First-principles data

MnNiP (P4/nmm) was studied in PBEsol, where its lowest optical phonon at the zone centre (negative if imaginary) equals 136.6 cm⁻¹. Within r2SCAN, MgBePo₂ (P4̄m2) is found to have a shear modulus (Hill average) of 18.14 GPa, a Young's modulus (Hill average) of 47.26 GPa, a Poisson's ratio (Hill average) of 0.302, a longitudinal speed of sound in a polycrystal of 3.246 km/s, a transverse speed of sound in a polycrystal of 1.727 km/s and an elastic Debye temperature of 183.3 K. Within PBEsol, YScPd₂ (Immm) is found to have a bulk modulus of 110 GPa. A neutral H interstitial in MnCr2Se4 (P-1) (28-atom cell) was studied in TASK, where its net spin moment of the cell equals 1 μB and its largest spin moment on one atom equals 4.332 μB.